r²SCAN+rVV10 predicts that the (103) surface of NaSn2Se3 [Immm] has a surface energy γ of 0.3 J m⁻².